| formula | symmetry | method | remark | result |
|---|---|---|---|---|
| Mn₃CrHf₂ | R-3m | r²SCAN+rVV10 | doubtful: it includes the strain energy of another functional's geometry | formation energy from the elements -0.19 eV atom⁻¹ |
| Sc₂MgSe₂Te₂ | P1 | DFT-PBEsol | doubtful | directionally averaged hole effective mass (harmonic mean) 2.910 m_e |